Computed values

Compound  Symmetry  System  Functional  Mean radial shift ⟨Δr⟩ of the defect's first neighbours (negative if inward) [Å]  Largest atomic shift in the host crystal [Å]
MgZn2Se2Te  P3m1  neutral Zn monovacancy (V_{Zn}) (site 2 of 4), supercell size: 48 atoms  r²SCAN  -0.081  0.281
Hf10Ge7  P-31m  neutral Hf vacancy (site 3 of 3), 34-atom cell  r²SCAN  -0.068  0.460
Nb6WC2N5  P1  neutral N-on-C antisite defect (N_{C}) (next to 6 Nb), supercell size: 28 atoms  r²SCAN  0.002  0.013
CeNiSb2  P4/nmm  neutral Ni monovacancy (V_{Ni}), supercell size: 32 atoms  r²SCAN  -0.053  0.056
ordered Si0.5Sn0.5  Fmmm  neutral Si monovacancy (V_{Si}), supercell size: 32 atoms  r²SCAN  -0.464  1.965
InAl2P3  P3m1  neutral Al monovacancy (V_{Al}) (site 1 of 4), supercell size: 48 atoms  r²SCAN  0.036  0.075
NbIr8  I4/mmm  neutral Nb-on-Ir antisite (next to 11 Ir and 1 Nb), 27-atom cell  r²SCAN  -0.004  0.073
Ti5InGa2  I4/mcm  neutral In monovacancy (V_{In}), supercell size: 32 atoms  r²SCAN  -0.267  1.212
CoTeBr  Pmmn  neutral Br-on-Te antisite defect (Br_{Te}), supercell size: 24 atoms  rVV10  -0.005  0.107
Mg4NiAu2  R-3m  neutral Au-on-Ni antisite, 28-atom cell  r²SCAN  0.039  0.043
TaNbRu4Rh2  Pmm2  neutral Nb monovacancy (V_{Nb}), supercell size: 32 atoms  r²SCAN  -0.070  0.104
Ba2Au4AlGe3  P-4m2  neutral Ge-on-Au antisite defect (Ge_{Au}) (site 3 of 3), supercell size: 30 atoms  r²SCAN  0.025  0.148
Mg4CdZnO6  C2/m  neutral Zn vacancy, 48-atom cell  r²SCAN  0.171  0.175
Y2TiPd9  P4/mmm  neutral Pd monovacancy (V_{Pd}) (site 4 of 4), supercell size: 24 atoms  r²SCAN  -0.048  0.191
SrPtAu11  P-1  neutral Au monovacancy (V_{Au}) (site 2 of 7), supercell size: 26 atoms  r²SCAN  -0.111  0.295
In3GaTe3S  Cm  neutral S monovacancy (V_{S}), supercell size: 32 atoms  r²SCAN  -0.215  0.562
Ga4AlP2As3  Imm2  neutral As-on-Al antisite defect (As_{Al}), supercell size: 50 atoms  HSE06  0.131  0.219
MgV2ZrO6  R3  neutral O monovacancy (v_{O}) (site 2 of 2), supercell size: 40 atoms  r²SCAN  0.045  0.085
Fe7Rh  R-3m  neutral Fe monovacancy (V_{Fe}) (next to 13 Fe and 1 Rh), supercell size: 32 atoms  r²SCAN  -0.037  0.122
HfTi4C2N3  C2/m  neutral N monovacancy (V_{N}) (next to 2 Hf and 4 Ti), supercell size: 30 atoms  r²SCAN  0.069  0.126
In3GaTeSe3  Pmn21  neutral Ga-on-Se antisite defect (Ga_{Se}) (site 3 of 3), supercell size: 32 atoms  r2SCAN+D3(BJ)  0.095  0.216
β1-K2ThF6  -  neutral K monovacancy (V_{K}), supercell size: 27 atoms  r²SCAN  0.126  0.297
Hf2V3Co  R-3m  neutral Hf-on-vanadium antisite defect (Hf_{V}), supercell size: 24 atoms  r²SCAN  0.085  0.104
GaAl5P3Sb3  Pmm2  neutral P-on-Al antisite defect (P_{Al}) (next to 4 P), supercell size: 24 atoms  r²SCAN  0.044  0.135
Hf3Ta2S5Se5  P3m1  neutral Ta vacancy (site 1 of 2), 45-atom cell  r2SCAN+D3(BJ)  0.190  0.441
Mg2HgZn3Te6  P3m1  neutral Te monovacancy (V_{Te}) (site 3 of 6), supercell size: 36 atoms  HSE06  -0.169  2.130
HgZn4S2Te3  R3m  neutral S monovacancy (V_{S}) (site 2 of 2), supercell size: 40 atoms  r²SCAN  -0.094  0.864
Mg2RhAl3  P63/mmc  neutral Al-on-Rh antisite, 36-atom cell  r²SCAN  0.097  0.103
VAl2Cl8  C2/c  neutral Al vacancy, 44-atom cell  r2SCAN+D3(BJ)  0.111  1.515
Ga8TeSe6S  P3m1  neutral Ga monovacancy (V_{Ga}) (site 6 of 8), supercell size: 48 atoms  r2SCAN+D3(BJ)  -0.640  2.293
GeSi5  P63mc  neutral Si-on-Ge antisite defect (Si_{Ge}), supercell size: 48 atoms  HSE06  -0.031  0.039
Ba2Cu3O5  Cmmm  neutral O vacancy (site 3 of 3), 50-atom cell  r²SCAN  0.061  0.187